SnNbTiHf in P4mm, (110) face, t$_{film}$ = 12.3 Å; OFR2 (remark: doubtful: it includes the strain energy of another functional's geometry); E$_{surf}$: 1.65 J/m²
Ti2Ag in I4/mmm, (101) surface, 5.6 Å film; DFT (LDA) (remark: doubtful: it includes the strain energy of another functional's geometry); E$_{surf}$: 2.29 J/m²
Ag5F4Br in I4/m, (100) surface, 11.7 Å film; HSEsol (remark: doubtful: it includes the strain energy of another functional's geometry); E$_{surf}$: 0.31 J/m²
IrNbSr in P4/nmm, (100) face, t$_{film}$ = 4.5 Å; DFT (r2SCAN); E$_{surf}$: 1.26 J/m²
IrGe in Pnma, (110) face, t$_{film}$ = 9.0 Å; DFT (PBEsol); E$_{surf}$: 1.98 J/m²
GaIn$_{2}$P$_{2}$Sb in I$\bar{4}$m2, (100) face, t$_{film}$ = 6.3 Å; DFT (PBEsol); E$_{surf}$: 0.61 J/m²
Ti$_{5}$CN$_{4}$ in I4/mmm, (110) face, t$_{film}$ = 6.3 Å; hybrid DFT (HSE06) (remark: doubtful: it includes the strain energy of another functional's geometry); E$_{surf}$: 1.46 J/m²
CaAs$_{2}$ in Pnma, (010) face, t$_{film}$ = 7.6 Å; DFT (r2SCAN); E$_{surf}$: 0.49 J/m²
Ti$_{2}$CSb in R$\bar{3}$m, (11$\bar{2}$0) face, t$_{film}$ = 6.4 Å; HISS (remark: doubtful: it includes the strain energy of another functional's geometry); E$_{surf}$: 1.70 J/m²
Ba2V2O7 in C2/m, (110) surface, 6.2 Å film; vdW-DF3-opt2 (remark: doubtful: it includes the strain energy of another functional's geometry); E$_{surf}$: 0.58 J/m²
AuMgSb in F$\bar{4}$3m, (110) face, t$_{film}$ = 11.4 Å; SevenNet-l3i5 (machine-learned potential); E$_{surf}$: 0.40 J/m²
RhLa$_{2}$As$_{2}$ in P6$_{3}$/mmc, (11$\bar{2}$0) face, t$_{film}$ = 8.5 Å; DFT (r2SCAN); E$_{surf}$: 1.16 J/m²